ordered HgSe<sub>0.5</sub>S<sub>0.5</sub> in C2/m, on the lattice of Pb2SeS
functional: PET-OMat-S (machine-learned potential)
remark: without LO-TO splitting
top optical phonon: 322 cm⁻¹

As1 Cd1 Sc1 Se1 in R3m
functional: DFT-PBEsol
remark: doubtful: it relaxed to a cell whose proportions differ from the given one's by over 8%
mean electronic relative permittivity: 8.151
long-wavelength refractive index (mean over directions): 2.855
birefringence (extraordinary less ordinary index): 0.175